crystal  space group  case  method  result  expt.
Pt3Fe  No. 194  -  hybrid DFT (HSE06)  density of states within about 0.2 eV of the Fermi energy 0.326 states/eV per atom; spin polarisation in the vicinity of the Fermi level -41.95 %; largest on-site spin moment 3.814 Bohr magnetons  Pt3Fe (phase not stated): ordered moment 3.3 μB (for Fe)
NiIr4  No. 87  (100) facet, 14.9-Å-thick slab  vdW-DF3-opt2  density of states within about 0.2 eV of the Fermi energy 1.306 states/eV per atom  -
MoTa  No. 139  (110) facet, 14.4-Å-thick slab  DFT (r2SCAN)  density of states within about 0.2 eV of the Fermi energy 0.845 states/eV per atom  -
Al5Se8  -  (001)-oriented slab, thickness ~10 Å, S replacing the outermost Se atoms  DFT-LDA  density of states within about 0.2 eV of the Fermi energy 0.269 states/eV per atom  -
LiBi  P4/mmm  (110) surface, 11.8 Å film  vdW-DF-C09  density of states within about 0.2 eV of the Fermi energy 0.361 states/eV per atom  -
Al8Cu3Ag2  No. 65  (110) facet, 20.5-Å-thick slab  optB86b-vdW  density of states within about 0.2 eV of the Fermi energy 0.281 states/eV per atom  -
WHfO4  No. 65  (100) facet, 13.5-Å-thick slab  OFR2  density of states within about 0.2 eV of the Fermi energy 0.369 states/eV per atom  -
Ca4La  R-3m  -  DFT (PBEsol)  density of states within about 0.2 eV of the Fermi energy 1.475 states/eV per atom; Hill-averaged shear modulus GH 9.45 GPa; polycrystalline Young's modulus (Hill) 24.46 GPa; C11 38.12 GPa; C12 12.80 GPa; C13 10.39 GPa  -
IrBa2O3  No. 71  (100) facet, 7.7-Å-thick slab  DFT-LDA  density of states within about 0.2 eV of the Fermi energy 1.052 states/eV per atom  -
Ta3B2  No. 127  (101) facet, 7.2-Å-thick slab  HSE12s  density of states within about 0.2 eV of the Fermi energy 0.361 states/eV per atom  -
PdRh2Ru  No. 123  (110) facet, 3.8-Å-thick slab  r2SCAN+SOC  density of states within about 0.2 eV of the Fermi energy 1.959 states/eV per atom  -
Ni3Pd  No. 166  (11-20) facet, 5.1-Å-thick slab  DFT (PBEsol)  density of states within about 0.2 eV of the Fermi energy 1.868 states/eV per atom; spin polarisation in the vicinity of the Fermi level -83.41 %; largest on-site spin moment 0.859 Bohr magnetons  -